Calculated properties

PbSnSSe [R3m], (11-20) face, t$_{film}$ = 12.8 Å / HSE06@PBE / calculated band gap 1.3 eV